Compound  Symmetry  Case  Functional  Result
HfSnO4  Cmmm, No. 65  under biaxial strain of +1.6% in the (100) plane  AM05  conduction-band effective mass 0.30 m_0
tin monoxide  -  2D slab  PBEsol  CBM depth below vacuum 2.5 eV